The (11-20) surface of Cu2Ni3Ru (No. 156) (3.8 Å thick) was studied in r2SCAN, where its density of states within about 0.2 eV of the Fermi level equals 0.793 states/eV per atom, its spin polarisation near the Fermi level equals -50.38 % and its largest spin moment on one atom equals 1.551 μB.
The (10-10) surface of Al3Ga2RuSc3 (No. 189) (17.2 Å thick) was studied in r2SCAN, where its density of states within about 0.2 eV of the Fermi level equals 0.593 states/eV per atom.
A (110)-oriented slab of PtTi (~8 Å thick, outermost Pt replaced by Pd) was studied in PBEsol, where its density of states within about 0.2 eV of the Fermi level equals 1.038 states/eV per atom.
AgPd6Mn2 (No. 12) was studied in r2SCAN (remark: not the ground state), where its density of states within about 0.2 eV of the Fermi level equals 0.460 states/eV per atom, its spin polarisation near the Fermi level equals -20.74 % and its largest spin moment on one atom equals 4.329 μB.
The (010) surface of Cu5Ag (No. 65) (16.4 Å thick) was studied in BEEF-vdW (remark: doubtful), where its density of states within about 0.2 eV of the Fermi level equals 0.374 states/eV per atom.
CoPtCu4 (P-3m1) was studied in r2SCAN+rVV10, where its density of states within about 0.2 eV of the Fermi level equals 0.447 states/eV per atom, its spin polarisation near the Fermi level equals -31.77 % and its largest spin moment on one atom equals 2.010 μB.
The (100) surface of IrCu3 (P4/nmm) (4.0 Å film) was studied in SG4, where its density of states within about 0.2 eV of the Fermi level equals 0.675 states/eV per atom.
Within HSE06, La3RuSn (P21/m) is found to have a density of states within about 0.2 eV of the Fermi level of 0.606 states/eV per atom.
A (001)-oriented slab of Rh2CoTe4 (roughly 12 angstroms thick, using the ordered phase's crystallographic axes) was studied in r2SCAN, where its density of states within about 0.2 eV of the Fermi level equals 0.570 states/eV per atom, its spin polarisation near the Fermi level equals 0.44 % and its largest spin moment on one atom equals 1.347 μB.
Within HSE12s, the (110) surface of Cu2NiIr (No. 99) (7.4 Å thick) is found to have a density of states within about 0.2 eV of the Fermi level of 0.509 states/eV per atom.
Within MVS, the (110) surface of ZnPdNbTi (No. 99) (5.9 Å thick) is found to have a density of states within about 0.2 eV of the Fermi level of 0.819 states/eV per atom.
The (101) surface of Ti3PdNi2 (P4/mmm) (10.8 Å film) was studied in rMS-RPBEl, where its density of states within about 0.2 eV of the Fermi level equals 1.067 states/eV per atom.
A (010) film of FeCoSi (about 7 Å thick) was studied in LDA, where its density of states within about 0.2 eV of the Fermi level equals 0.936 states/eV per atom, its spin polarisation near the Fermi level equals -30.65 % and its largest spin moment on one atom equals 2.349 μB.
Within HSE06, the (010) surface of GaZn2CuSr (No. 44) (8.5 Å thick) is found to have a density of states within about 0.2 eV of the Fermi level of 0.506 states/eV per atom.
Sc5SbSe4 (No. 71) was studied in r2SCAN+SOC, where its density of states within about 0.2 eV of the Fermi level equals 0.561 states/eV per atom.
Within vdW-DF-cx, FePd2Au (P4/mmm) is found to have a density of states within about 0.2 eV of the Fermi level of 0.672 states/eV per atom, a mean Fermi velocity of 4.827 10⁵ m/s, a spin polarisation near the Fermi level of -58.41 % and a largest spin moment on one atom of 2.991 μB.
The (010) surface of NiRhMg2Sb2 (No. 72) (18.6 Å thick) was studied in HSE06, where its density of states within about 0.2 eV of the Fermi level equals 0.384 states/eV per atom.
Within PBEsol, the (10-10) surface of PdCo (No. 164) (9.1 Å thick) is found to have a density of states within about 0.2 eV of the Fermi level of 1.282 states/eV per atom, a spin polarisation near the Fermi level of -50.47 % and a largest spin moment on one atom of 1.960 μB.
Within N12, the (001) surface of Ir2Si (No. 62) (11.5 Å thick) is found to have a density of states within about 0.2 eV of the Fermi level of 0.656 states/eV per atom.
Within WC, the (100) surface of LaAgCu (C2/m) (8.1 Å film) is found to have a density of states within about 0.2 eV of the Fermi level of 0.839 states/eV per atom.
The (100) surface of CoVSrP2 (No. 119) (7.6 Å thick) was studied in WC, where its density of states within about 0.2 eV of the Fermi level equals 0.654 states/eV per atom, its spin polarisation near the Fermi level equals 32.78 % and its largest spin moment on one atom equals 1.658 μB.
BiSn3In (No. 11) was studied in r2SCAN, where its density of states within about 0.2 eV of the Fermi level equals 0.498 states/eV per atom.
Within r2SCAN, the (100) surface of NbTi2Ge2 (No. 127) (13.6 Å thick) is found to have a density of states within about 0.2 eV of the Fermi level of 0.707 states/eV per atom.
Within PBEsol, the (010) surface of AlBa2 (No. 12) (9.1 Å thick) is found to have a density of states within about 0.2 eV of the Fermi level of 1.128 states/eV per atom.
Within r2SCAN+SOC, the (100) surface of MoTi4N4 (No. 87) (9.9 Å thick) is found to have a density of states within about 0.2 eV of the Fermi level of 0.512 states/eV per atom.
The (001) surface of Co2Ge (P4/nmm) (11.7 Å film) was studied in r2SCAN, where its density of states within about 0.2 eV of the Fermi level equals 0.759 states/eV per atom, its spin polarisation near the Fermi level equals -35.29 % and its largest spin moment on one atom equals 1.644 μB.
Within MS1, the (110) surface of Pd2Sr3As3 (No. 63) (8.1 Å thick) is found to have a density of states within about 0.2 eV of the Fermi level of 0.547 states/eV per atom.
Within HSE06, the (11-20) surface of In5P4As (No. 166) (5.8 Å thick) is found to have a density of states within about 0.2 eV of the Fermi level of 0.463 states/eV per atom.
Within PBEsol, the (010) surface of FeSr2BaO5 (No. 71) (11.7 Å thick) is found to have a density of states within about 0.2 eV of the Fermi level of 0.172 states/eV per atom, a spin polarisation near the Fermi level of -52.44 % and a largest spin moment on one atom of 3.413 μB.
Within r2SCAN, SrCrNiP2 (I-4m2) is found to have a density of states within about 0.2 eV of the Fermi level of 0.593 states/eV per atom, a shear modulus (Hill average) of 52.11 GPa, a Young's modulus (Hill average) of 131.0 GPa, an elastic constant C11 of 205.5 GPa, an elastic constant C12 of 53.85 GPa and an elastic constant C13 of 55.97 GPa.
Within PBEsol, MgTiAu4 (P4/mmm) is found to have a density of states within about 0.2 eV of the Fermi level of 0.729 states/eV per atom.
The (001) surface of AlW4Se8 (No. 216) (15.2 Å thick) was studied in r2SCAN+D3(BJ)+SOC, where its density of states within about 0.2 eV of the Fermi level equals 0.377 states/eV per atom.